Computed values

* WOCl₄* on W(110): rev-vdW-DF2 (remark: some starts fell apart, so it may be short-lived) shortest bond from adsorbate W to surface W 2.64 Å, shortest bond from adsorbate Cl to surface W 2.44 Å, shortest bond from adsorbate O to surface W 2.07 Å, longest W-Cl bond length within the adsorbate 2.51 Å, W-O bond length within the adsorbate 2.09 Å